With PBEsol, we obtain for Sn3SiGe2O12 (P2) a calculated band gap of 2.26 eV.

With PBEsol, we obtain for ordered GaAs0.25Sb0.75(010) (#8) (10.6 Å film) a calculated band gap of 0.47 eV. When bulk GaAs0.25Sb0.75 (alloy, F-43m) is measured, the band gap is 0.68 eV (polycrystal, 300 K, optical).

Calculations on TiSiC2(11-20) (#156) (6.4 Å film) with PBE yield a calculated band gap of 0.88 eV.

Calculations on ScInO3 (#148) with LDA yield a calculated band gap of 3.39 eV.

With r²SCAN, we obtain for Ta2O5(010) (#65) (6.6 Å film) a calculated band gap of 2.32 eV. When bulk Ta2O5 (phase not stated) is measured, the band gap is 3.9 eV.

With PBE, we obtain for Co3NiB2 (#42) a calculated band gap of 0.00 eV.

With HSE06, we obtain for B1 CsCl a calculated band gap of 6.31 eV. Measurements on CsCl (CsCl type, Pm-3m) find a band gap of 8.3 eV (mostly low-temperature values).

With PBE, we obtain for L10 AuCu(110) (#123) (12.0 Å film) a calculated band gap of 0.00 eV.